Calculated properties

crystal  space group  case  method  remark  result
BN  F-43m  C on N's site next to O on N's site, charge 0, atom: B with 1 C at 1.52 Å, 2 N at 1.54 Å and 1 O at 1.74 Å, 1.5 Å from the defect  r²SCAN  -  B Bader charge q (ground state) 2.11 e; Bader charge difference Δq of B (defective minus pristine crystal) -0.08 e
Mo(110), with half a layer of O in threefold hollows (2×1)  -  B atom (in BH3; bonded to 3 H, and to O and Mo of the surface) of reacted B2H6 (split into B2H5 (on Mo and O) and H (on Mo)), coverage 0.89 per nm²  r²SCAN on r²SCAN+rVV10 geometries  other products may be lower  ground-state QTAIM charge of B 1.92 e; Bader charge on core-ionised B, counting the hole's positive charge 0.53 e; core-hole-induced increase in the adsorbate's Bader electron count (overestimates CT) 0.68
OH-terminated α-cristobalite SiO$_{2}$(101) bearing 4.9 single Si–OH groups per square nanometer  -  B atom (bonded to 3 H, and to O of the surface) of intact adsorbed BH3, coverage = 0.61/nm2  r²SCAN on r²SCAN+rVV10 geometries  -  ground-state QTAIM charge of B 1.88 e; Bader charge on core-ionised B, counting the hole's positive charge 0.26 e; core-hole-induced increase in the adsorbate's Bader electron count (overestimates CT) 0.33
bare monoclinic HfO2(-111)  -  B atom (in B2H6; bonded to 3 H, and to O of the surface) of reacted B2H6 (rearranged), coverage 0.76 per nm²  r²SCAN on r²SCAN+rVV10 geometries  other products may be lower  ground-state QTAIM charge of B 1.97 e; Bader charge on core-ionised B, counting the hole's positive charge 0.69 e; core-hole-induced increase in the adsorbate's Bader electron count (overestimates CT) 0.52
β-Si$_{3}$N$_{4}$(0001) (6.0 NH$_{2}$/nm², 6.0 NH/nm²)  -  B atom (in B2H5; bonded to 3 H and B, and to N of the surface; one of 2 alike) of the adsorbed product of the step N-H* + B2H6 → N-B2H5* + H2, coverage = 0.67/nm2  r²SCAN on r²SCAN+rVV10 geometries  the product may have lower forms  ground-state QTAIM charge of B 1.90 e; Bader charge on core-ionised B, counting the hole's positive charge 0.24 e; core-hole-induced increase in the adsorbate's Bader electron count (overestimates CT) 0.57